DFT results

According to vdW-DF3-opt2, the Ta3Mo(110) surface [Fm-3m] (9.2 Å thick film) has a DOS within ~0.2 eV of E_F of 1.017 states/eV per atom.

At the DFT-LDA level, the Ca2Ir2Ga(100) surface [Immm] (4.0 Å thick film) shows a DOS within ~0.2 eV of E_F of 0.966 states/eV per atom.

At the r2SCAN+SOC level, the Ti2TaMo6(010) surface [C2/m] (6.6 Å thick film) shows a DOS within ~0.2 eV of E_F of 1.083 states/eV per atom.

According to r2SCAN+SOC, HfGe2 [P6_222] has a DOS within ~0.2 eV of E_F of 0.344 states/eV per atom.

At the DFT (PBEsol) level, Ni3Si4 [C2/m] shows a DOS within ~0.2 eV of E_F of 0.329 states/eV per atom.

At the HSE06 hybrid DFT level, MgY3Pd2CuAl2 [Amm2] shows a DOS within ~0.2 eV of E_F of 0.490 states/eV per atom.

At the HISS+SOC level, the TaMoAs2(10-10) surface [P-3m1] (8.6 Å thick film) shows a DOS within ~0.2 eV of E_F of 0.472 states/eV per atom.

At the r2SCAN meta-GGA level, the SrPd2ZnAl(100) surface [I-4m2] (4.2 Å thick film) shows a DOS within ~0.2 eV of E_F of 0.320 states/eV per atom.

At the DFT (PBEsol) level, the Nb6CN2(10-10) surface [P-31m] (13.8 Å thick film) shows a DOS within ~0.2 eV of E_F of 0.609 states/eV per atom.

At the HSE03 level, the (110) surface of Mn2CoSb [F-43m] (4.2 Å film) shows a DOS within ~0.2 eV of E_F of 0.297 states/eV per atom, a spin polarization near the Fermi level of -22.38 % and a maximum local spin moment of 4.113 μB.

According to r2SCAN+D3(BJ)-ATM, Y2PdGa [Fm-3m] has a DOS within ~0.2 eV of E_F of 0.608 states/eV per atom and a ⟨v_F⟩ of 4.882 10⁵ m/s.

At the DFT (PBEsol) level, Fe3Co2Ni3 [P4mm] shows a DOS within ~0.2 eV of E_F of 1.090 states/eV per atom, a spin polarization near the Fermi level of -56.80 %, a Voigt–Reuss–Hill shear modulus of 68.74 GPa, a Hill Young's modulus E_H of 185.7 GPa, a C11 of 372.5 GPa and a C12 of 99.94 GPa.

According to DFT-LDA, Nb8Fe [Fmmm] has a DOS within ~0.2 eV of E_F of 1.011 states/eV per atom.

At the MS-B86bl level, the YRhPO(100) surface [P4/nmm] (3.9 Å thick film) (remark: doubtful) shows a DOS within ~0.2 eV of E_F of 0.863 states/eV per atom.

According to optB88-vdW, the (001) surface of CaLa5Au6 [Immm] (15.7 Å film) (remark: doubtful) has a DOS within ~0.2 eV of E_F of 0.771 states/eV per atom.

According to HSE06 hybrid DFT, the (001) surface of La2Ni3Si2 [C2/m] (5.9 Å film) has a DOS within ~0.2 eV of E_F of 0.396 states/eV per atom.